At the DFT (r2SCAN) level, Pd2Be (I4/mmm) shows an unscreened free-carrier plasma energy ħω_p of 7.17 eV, a minimum Drude plasma frequency over polarization directions of 6.62 eV, a lowest plasmon excitation energy of 23.24 eV, a localised surface plasmon Q factor (−ε_1/ε_2) for 633 nm light of 0.47, an opaque-surface solar absorptance α_sol of 32 % and a daylight transmittance of a 10 nm film of 29 %.
According to DFT (r2SCAN), Rh5Ir (Cmmm) has a nearest-neighbour bond length d(Rh–Ir) of 2.68 angstrom and a nearest-neighbour spacing d(Rh–Rh) of 2.68 angstrom.
According to DFT (r2SCAN), Ru3La2 (Cmce, no. 64) has a CIELAB lightness of 82, an a* coordinate in CIELAB color space of -1, a CIELAB b* of -1 and a CIE 1976 a,b chroma of 1.
At the r2SCAN+rVV10 level, Ca2FeRuB2 (P-4m2) shows a heat of formation of -0.24 eV per atom.
According to DFT (r2SCAN), Au5AgPd6 (Cmmm, no. 65) has an intensity reflection coefficient at 450 nm of 52 %, an intensity reflection coefficient at 550 nm of 60 %, an intensity reflection coefficient at 633 nm of 65 % and an intensity reflection coefficient at 650 nm of 65 %.
At the r2SCAN+SOC level, η-trimanganese dinitride shows a N orbital moment for magnetization along the c axis of -0.003 μ_B and a μ_orb of N (spins ∥ a) of 0.000 μ_B.
At the r2SCAN+U level, Co3NiF8 (P1, no. 1) shows a principal component of the electric field gradient at the nickel site of 3.76 ×10²¹ V/m², a η_Q(Ni) of 0.37, an absolute value of the nuclear quadrupole coupling constant of nickel of 14.7 MHz and a maximum nickel nuclear quadrupole resonance (NQR) frequency of 7.53 MHz.
According to DFT (r2SCAN), MgGa12Al7 (R-3) has an intensity reflection coefficient at 450 nm of 88 %, an intensity reflection coefficient at 550 nm of 88 %, an intensity reflection coefficient at 633 nm of 88 % and an intensity reflection coefficient at 650 nm of 88 %.
At the DFT (r2SCAN) level, Sn3ZnLa12 (P4/mmm, no. 123) shows a number of electrons in occupied 5s states per Sn atom of 1.3, an occupied Sn 5s band centre relative to E_F of -7.10 eV, a number of electrons in occupied 5p states per Sn atom of 2.8 and an occupied Sn 5p band centre relative to E_F of -1.87 eV.
According to r2SCAN+U, Na2MnSiO7C (P21/m, no. 11) has a cell volume per atom of 12.1 Å^3/atom.
At the r2SCAN+rVV10 level, Pb2SrI6 (C2/m, no. 12) shows a hole mass along an axis tilted 3° from [10−1] of 1.6 m_0, a hole effective mass at 25° from the normal to the ab plane of 1.9 m_0 and a m_h* along b of 2.3 m_0.
According to DFT (r2SCAN), ZnAu8Mg2 (Immm, no. 71) has a N_5d(E_F) of Au in states/(eV·Au atom) of 0.049 and a N_3d(E_F) of Zn in states/(eV·Zn atom) of 0.006.
According to r2SCAN+rVV10, C10H6Br2Cl2CuF2N2 (P21/c, no. 14) has an on-site magnetic moment m_Cu of 0.58 μ_B, an on-site magnetic moment m_N of 0.05 μ_B and an on-site magnetic moment m_Cl of 0.09 μ_B.
At the DFT (r2SCAN) level, NbSbO4 (Cm, no. 8) shows a m_h at 3° to [001] of 0.93 m_0, a m_h* along b of 3.9 m_0 and a hole effective mass at 3 degrees from the direction perpendicular to the bc plane of 17 m_0.
According to DFT (r2SCAN), Rb2PdH4 (P42/mnm) has a calculated energy band gap of 3.31 eV.
According to r2SCAN+rVV10, C13H10CrO5 (P-1, no. 2) has a hole mass along an axis tilted 22° from [111] of 28 m_0.
According to DFT (r2SCAN), AlCuGeS4 (I-4, no. 82) has a ratio of bulk to shear moduli (K/G) of 1.58, a speed of sound (longitudinal) of 5.33 km/s, a transverse speed of sound of 3.12 km/s, a v_m of 3.46 km/s, a characteristic Debye temperature Θ of 379 K and a minimum lattice thermal conductivity of 0.87 W m-1 K-1.
According to r2SCAN+rVV10, Sn3La8Te4S (R-3m, no. 166) has a calculated energy band gap of 0.00 eV.
According to r2SCAN+U+rVV10, Co4CsCl8 (P3, no. 143) has a net magnetic moment μ of 0.38 μB/atom.
At the DFT (r2SCAN) level, Ba2Zn4Ge3Bi (P-4m2, no. 115) shows an unscreened free-carrier plasma energy ħω_p of 4.71 eV, a minimum Drude plasma frequency over polarization directions of 1.15 eV, a lowest plasmon excitation energy of 12.04 eV, an opaque-surface solar absorptance α_sol of 44 %, a daylight transmittance of a 10 nm film of 19 % and a hyperbolic bandwidth of 0.71 eV.
At the r2SCAN+rVV10 level, Rb2TlTeS (P21/m) shows a nearest-neighbour bond length d(Tl–S) of 2.56 angstrom, a nearest-neighbour bond length d(Tl–Te) of 3.04 angstrom and a nearest-neighbour bond length d(Rb–S) of 3.22 angstrom.
According to DFT (r2SCAN), Sc3Pt2Sn3 (P-62m) has a cell volume per atom of 20.4 Å^3/atom.
According to hybrid DFT (HSE06), HfTi2O6 (C2/m) has a calculated minimum direct band gap of 4.89 eV, a calculated energy gap including spin-orbit interaction of 4.69 eV and a calculated E_g^dir (with SOC) of 4.88 eV.
At the r2SCAN+rVV10 level, Ba2LaAlTe5 (Cmc21) shows a ratio of bulk to shear moduli (K/G) of 1.94, a speed of sound (longitudinal) of 3.12 km/s, a transverse speed of sound of 1.73 km/s, a v_m of 1.92 km/s, a characteristic Debye temperature Θ of 172 K and a minimum lattice thermal conductivity of 0.33 W m-1 K-1.